With GAM, we obtain for CsSbSTe (R3m, #160) a hole effective mass (harmonic mean over directions) of 0.771 m_e.

With TM, we obtain for MgIn<sub>2</sub>ZrN<sub>4</sub> (I-42m, #121) a hole effective mass (harmonic mean over directions) of 2.297 m_e.

With rev-vdW-DF2, we obtain for AsSeCl (P2<sub>1</sub>/m, #11) a hole effective mass (harmonic mean over directions) of 1.528 m_e.

Calculations on CdY2PbO6 (R3) with DFT (r2SCAN) (remark: doubtful) yield a hole effective mass (harmonic mean over directions) of 2.567 m_e.

With DFT (PBEsol), we obtain for InCdBiCl<sub>6</sub> (P312, #149) a hole effective mass (harmonic mean over directions) of 0.785 m_e, a shear modulus (VRH average) of 5.55 GPa, a polycrystalline Young's modulus (Hill) of 15.03 GPa, a stiffness matrix element C11 of 32.19 GPa and a stiffness matrix element C12 of 19.90 GPa.

With DFT (r2SCAN), we obtain for BaCaW<sub>2</sub>O<sub>8</sub> (I-4, #82) (remark: doubtful) a hole effective mass (harmonic mean over directions) of 2.461 m_e.

With DFT (PBEsol), we obtain for MgB<sub>2</sub>SiO<sub>6</sub> (R-3, #148) (remark: doubtful) a hole effective mass (harmonic mean over directions) of 1.384 m_e.

With DFT (PBEsol), we obtain for KNa<sub>5</sub>H<sub>4</sub>F<sub>2</sub> (Cm, #8) (remark: doubtful) a hole effective mass (harmonic mean over directions) of 2.471 m_e.

With vdW-DF-cx, we obtain for Li<sub>4</sub>AgBr<sub>5</sub> (R3m, #160) a hole effective mass (harmonic mean over directions) of 1.202 m_e.

With DFT (r2SCAN), we obtain for Ag<sub>3</sub>NbS<sub>2</sub>Se<sub>2</sub> (Cmm2, #35) a hole effective mass (harmonic mean over directions) of 0.714 m_e.

Calculations on MgPb<sub>2</sub>Sn<sub>2</sub>S<sub>5</sub> (Imm2, #44) with DFT (r2SCAN) (remark: doubtful: the gap is so narrow that the bands may be inverted) yield a hole effective mass (harmonic mean over directions) of 0.240 m_e.

Calculations on K<sub>2</sub>ScSbTe<sub>2</sub>S<sub>2</sub> (P2/m, #10) with DFT (LDA) yield a hole effective mass (harmonic mean over directions) of 0.421 m_e.

With r²SCAN+SOC, we obtain for NaLuRuH6 (F-43m) (remark: doubtful) a hole effective mass (harmonic mean over directions) of 6.506 m_e.

With r²SCAN+D4, we obtain for Cs<sub>4</sub>RbCuO<sub>2</sub>S (P4/mmm, #123) (remark: doubtful) a hole effective mass (harmonic mean over directions) of 2.385 m_e.

With r²SCAN+D3(BJ), we obtain for InSbSe<sub>3</sub> (Cmc2<sub>1</sub>, #36) a hole effective mass (harmonic mean over directions) of 0.440 m_e.

With DFT (r2SCAN), we obtain for SrCO3 (Imm2) (remark: doubtful) a hole effective mass (harmonic mean over directions) of 3.802 m_e.